Computed values

| formula | symmetry | method | result |
|---|---|---|---|
| SnIr2S5 | P2/m | r2SCAN+rVV10 | occupied S 3p band center relative to the valence band maximum -3.92 eV |
| Ba2ThS4 | Pbam | r2SCAN+rVV10 | occupied S 3p band center relative to the valence band maximum -1.17 eV |
| CsRbEu2Sb2 | P4mm | r2SCAN+rVV10 | occupied Eu 4f band center relative to the valence band maximum -0.09 eV; n(Sb 5s) per atom summed over filled states 1.6; occupied Sb 5s band center relative to the valence band maximum -8.62 eV; n(Sb 5p) per atom summed over filled states 4.2; occupied Sb 5p band center relative to the valence band maximum -1.76 eV |
| ordered GeTe0.75S0.25 | P2/c | r2SCAN+rVV10 | occupied Te 5p band center relative to the valence band maximum -3.31 eV; n(S 3p) per atom summed over filled states 4.4; occupied S 3p band center relative to the valence band maximum -3.91 eV |
| Ba3VBS7 | Pnma | r2SCAN+rVV10 | occupied S 3p band center relative to the valence band maximum -2.06 eV |
| Sr2CuUS5 | Cmc21 | r2SCAN | occupied S 3p band center relative to the valence band maximum -2.90 eV |
| AcCuSbH | P3m1 | r2SCAN | occupied Sb 5s band center relative to the valence band maximum -9.56 eV; n(Sb 5p) per atom summed over filled states 3.8; occupied Sb 5p band center relative to the valence band maximum -2.66 eV; n(H 1s) per atom summed over filled states 1.1; occupied H 1s band center relative to the valence band maximum -4.94 eV |
| Cs2Cu2USe4 | C2/m | r2SCAN+rVV10 | occupied U 5f band center relative to the valence band maximum -0.82 eV; n(Se 4p) per atom summed over filled states 4.8; occupied Se 4p band center relative to the valence band maximum -3.22 eV |